Calculated properties

r2SCAN-D4//ωB97X-D3(BJ) run on the gas-phase ligand exchange MoH2Cp2 + AlH3 → MoH3Cp + AlH2Cp (remark: not checked against measurements; the saddle lies below the separated products) finished: activation enthalpy at 298 K (from separated reactants, triplet path) = 53.4 kJ/mol
r2SCAN-D4//PBE0-D3(BJ) run on the gas-phase reaction Si(tBu)Cl3 → SiHCl3 + Me2C=CH2 (remark: not checked against measurements) finished: activation enthalpy at 298 K (one step) = 319.0 kJ/mol
ωB97M(2)//PBE0-D3(BJ) run on gas-phase reaction SnCl4 + HF → SnFCl3 + HCl (remark: not checked against measurements; the barrier from the reactants' complex may be much higher) finished: activation enthalpy at 298 K (one step, from separated reactants) = 63.7 kJ/mol
PW6B95-D3(BJ)//ωB97X-D3(BJ) run on gas-phase addition pathway from MoO2F2 + HI to MoO(OH)F2I (remark: not checked against measurements) finished: activation enthalpy at 298 K (from separated reactants, singlet path) = 54.7 kJ/mol
r2SCAN-D4//PBE0-D3(BJ) run on gas-phase reaction SiH2Br2 + HF → SiHFBr2 + H2 (remark: not checked against measurements; the barrier from the reactants' complex may be much higher) finished: activation enthalpy at 298 K (one step, from separated reactants) = 107.2 kJ/mol
ωB97M-V//PBE0-D3(BJ) run on gas-phase reaction InH2Br → InH + HBr (remark: not checked against measurements) finished: activation enthalpy at 298 K (one step) = 188.5 kJ/mol, Gibbs energy of activation at 298 K and 1 bar (one step) = 186 kJ/mol, Gibbs energy of activation at 500 K and 1 bar (one step) = 185 kJ/mol, Gibbs energy of activation at 700 K and 1 bar (one step) = 184 kJ/mol
PW6B95-D3(BJ)//ωB97X-D3(BJ) run on gas-phase formation of SiCl(CH3)2(NHNH2) and CH4 from SiCl(CH3)3 and N2H4 by protonolysis (remark: the same calculation in ωB97M-V missed its lab check on activation energies) finished: activation enthalpy at 298 K (from separated reactants, singlet path) = 211.7 kJ/mol
r2SCAN-D4//PBE0-D3(BJ) run on gas-phase reaction Zn(C2H5)Br → ZnHBr + C2H4 (remark: the same calculation in ωB97M-V missed its lab check on main-group barriers) finished: activation enthalpy at 298 K (one step) = 200.1 kJ/mol
ωB97M(2)//PBE0-D3(BJ) run on the gas-phase reaction CH3NHCN → CH2NCN + H2 (remark: the same calculation in ωB97M-V missed its lab check on main-group barriers) finished: activation enthalpy at 298 K (one step) = 401.4 kJ/mol
PBE0-D3(BJ)//ωB97X-D3(BJ) run on gas-phase oxygen atom transfer (OAT) reaction of RuO4 with CO forming RuO3 and CO2 (remark: the same calculation in ωB97M-V missed its lab check on activation energies; spin-contaminated; a far lower saddle may exist) finished: activation enthalpy at 298 K (from separated reactants, singlet path) = 87.2 kJ/mol
r2SCAN-D4//ωB97X-D3(BJ) run on ligand-exchange pathway from MoO2Br2 + Al(C2H5)3 to MoO2(C2H5)Br + Al(C2H5)2Br in the gas phase (remark: not checked against measurements) finished: activation enthalpy at 298 K (from separated reactants, singlet path) = -50.9 kJ/mol
PBE0-D3(BJ)//ωB97X-D3(BJ) run on gas-phase abstraction Ru(EtCp)(dmpd) + CH3 → Ru(cyclo[C(CH2CH2)CHCHCHCH])(dmpd) + CH4, dmpd: 2,4-dimethylpentadienyl (remark: the same calculation in ωB97M-V missed its lab check on activation energies) finished: activation enthalpy at 298 K (from separated reactants, doublet path) = 39.1 kJ/mol
ωB97M-V//ωB97X-D3(BJ) run on the gas-phase silylation SiCl4 + SiHCl3 → Si2Cl6 + HCl (remark: not checked against measurements) finished: activation enthalpy at 298 K (from separated reactants, singlet path) = 299.2 kJ/mol
r2SCAN-D4//PBE0-D3(BJ) run on gas-phase reaction Al(Me-amd)(C2H5)2 → AlH(Me-amd)(C2H5) + C2H4, Me-amd: N,N'-dimethylacetamidinate (remark: the same calculation in ωB97M-V missed its lab check on main-group barriers) finished: activation enthalpy at 298 K (one step) = 185.6 kJ/mol
r2SCAN-D4//PBE0-D3(BJ) run on gas-phase reaction Nb(NMe2)5 + HF → NbF(NMe2)4 + HNMe2 (remark: not checked against measurements; the reactants first form a complex; the barrier from the reactants' complex may be much higher) finished: activation enthalpy at 298 K (one step, from separated reactants) = -55.4 kJ/mol
r2SCAN-D4//PBE0-D3(BJ) run on gas-phase reaction Zn(OEt)2 + HF → ZnF(OEt) + EtOH (remark: not checked against measurements; the saddle lies below the separated products; the reactants first form a complex; the barrier from the reactants' complex may be much higher) finished: activation enthalpy at 298 K (one step, from separated reactants) = -58.3 kJ/mol
PW6B95-D3(BJ)//ωB97X-D3(BJ) run on gas-phase reaction Si(CH3)3(OCH3) + C6H5OH → Si(CH3)3(OC6H5) + CH3OH, second reactant: a molecular model of a phenolic hydroxyl; surface modeled: an oxidised carbon mask, or a resist (remark: not checked against measurements) finished: activation enthalpy at 298 K (from separated reactants, singlet path) = 113.9 kJ/mol
RPBE//PBE0-D3(BJ) run on gas-phase reaction AlH(CH3)F → Al(CH3) + HF (remark: the same calculation in ωB97M-V missed its lab check on main-group barriers) finished: activation enthalpy at 298 K (one step) = 289.3 kJ/mol
PW6B95-D3(BJ)//ωB97X-D3(BJ) run on gas-phase formation of Mo(NH2NH)F5 and HF from MoF6 and N2H4 by protonolysis (remark: the same calculation in ωB97M-V missed its lab check on activation energies) finished: activation enthalpy at 298 K (from separated reactants, singlet path) = 18.8 kJ/mol
CCSD(T)//ωB97X-D3(BJ) run on gas-phase formation of HfCl3I and HCl from HfCl4 and HI by protonolysis (remark: the same calculation in ωB97M-V missed its lab check on activation energies; its basis overbinds saddles with such heavy atoms, so the barrier is probably too low) finished: activation enthalpy at 298 K (from separated reactants, singlet path) = 34.9 kJ/mol
r2SCAN-D4//PBE0-D3(BJ) run on gas-phase reaction Al(CH3CH(CH2)CH3)2(N(CH3)2) → AlH(CH3CH(CH2)CH3)(N(CH3)2) + CH3C(CH2)CH3 (remark: the same calculation in ωB97M-V missed its lab check on main-group barriers) finished: activation enthalpy at 298 K (one step) = 115.1 kJ/mol
CCSD(T)//ωB97X-D3(BJ) run on the gas-phase addition WOF4 + N2H4 → W(NH2NH)(OH)F4 (remark: not checked against measurements; its basis overbinds saddles with such heavy atoms, so the barrier is probably too low) finished: activation enthalpy at 298 K (from separated reactants, singlet path) = 43.8 kJ/mol
ωB97M-V//PBE0-D3(BJ) run on gas-phase reaction Si(NMe2)(OMe)3 → SiH(OMe)3 + MeN=CH2 (remark: not checked against measurements; a structure keeps a stray imaginary mode) finished: activation enthalpy at 298 K (one step) = 329.7 kJ/mol, Gibbs energy of activation at 298 K and 1 bar (one step) = 334 kJ/mol, Gibbs energy of activation at 500 K and 1 bar (one step) = 337 kJ/mol, Gibbs energy of activation at 700 K and 1 bar (one step) = 339 kJ/mol
ωB97M(2)//PBE0-D3(BJ) run on the gas-phase reaction NiHBr → Ni + HBr (remark: not checked against measurements; the saddle lies below the separated products; the program warned about an electronic state) finished: activation enthalpy at 298 K (one step) = 157.4 kJ/mol
CCSD(T)//ωB97X-D3(BJ) run on the gas-phase addition WO2Cl2 + HI → WO(OH)Cl2I (remark: not checked against measurements; part of the path wasn't followed, so the barrier may be higher; its basis overbinds saddles with such heavy atoms, so the barrier is probably too low) finished: activation enthalpy at 298 K (from separated reactants, singlet path) = 44.9 kJ/mol
ωB97M(2)//PBE0-D3(BJ) run on the gas-phase reaction Ge(OEt)4 + NH3 → Ge(NH2)(OEt)3 + EtOH (remark: not checked against measurements; the barrier from the reactants' complex may be much higher) finished: activation enthalpy at 298 K (one step, from separated reactants) = 75.7 kJ/mol
r2SCAN-D4//ωB97X-D3(BJ) run on gas-phase oxidative addition MoCp2 + H2O → MoHCp2(OH) (remark: the same calculation in ωB97M-V missed its lab check on activation energies) finished: activation enthalpy at 298 K (from separated reactants, triplet path) = 111.7 kJ/mol
ωB97M-V//PBE0-D3(BJ) run on gas-phase reaction Ru(tBu-amd)2(CO)2 + NH3 → Ru(NH2)(tBu-amd)(CO)2 + HtBu-amd, tBu-amd: N,N'-di-tert-butylacetamidinato (remark: not checked against measurements; the saddle lies below the separated products; the barrier from the reactants' complex may be much higher) finished: activation enthalpy at 298 K (one step, from separated reactants) = 70.8 kJ/mol, Gibbs energy of activation at 298 K and 1 bar (one step, from separated reactants) = 121 kJ/mol, Gibbs energy of activation at 500 K and 1 bar (one step, from separated reactants) = 155 kJ/mol, Gibbs energy of activation at 700 K and 1 bar (one step, from separated reactants) = 188 kJ/mol
ωB97M-V//PBE0-D3(BJ) run on gas-phase reaction Co(MeCp)(chd) + NH3 → Co(NH2)(chd) + MeCpH, chd: 1,3-cyclohexadiene (remark: not checked against measurements; unsure, as CCSD(T) disagrees; spin-contaminated; the products need a change of spin; the barrier from the reactants' complex may be much higher) finished: activation enthalpy at 298 K (one step, from separated reactants) = 190.3 kJ/mol, Gibbs energy of activation at 298 K and 1 bar (one step, from separated reactants) = 230 kJ/mol, Gibbs energy of activation at 500 K and 1 bar (one step, from separated reactants) = 258 kJ/mol, Gibbs energy of activation at 700 K and 1 bar (one step, from separated reactants) = 286 kJ/mol
r2SCAN-D4//PBE0-D3(BJ) run on gas-phase reaction SbH2(SH) → SbH + H2S (remark: not checked against measurements; the products need a change of spin) finished: activation enthalpy at 298 K (one step) = 163.0 kJ/mol
ωB97M-V//ωB97X-D3(BJ) run on the gas-phase reaction MoOF4 + SiH3NHSiH3 → Mo(N(SiH3)2)(OH)F4, second reactant: a molecular model of an imide bridge; surface modeled: silicon nitride (remark: not checked against measurements) finished: activation enthalpy at 298 K (from separated reactants, singlet path) = 148.5 kJ/mol
ωB97M-V//PBE0-D3(BJ) run on gas-phase reaction FeCp2 + NH3 → FeCp(NH2) + CpH (remark: not checked against measurements; unsure, as CCSD(T) disagrees; spin-contaminated; the products need a change of spin; the barrier from the reactants' complex may be much higher) finished: activation enthalpy at 298 K (one step, from separated reactants) = 232.9 kJ/mol, Gibbs energy of activation at 298 K and 1 bar (one step, from separated reactants) = 267 kJ/mol, Gibbs energy of activation at 500 K and 1 bar (one step, from separated reactants) = 291 kJ/mol, Gibbs energy of activation at 700 K and 1 bar (one step, from separated reactants) = 315 kJ/mol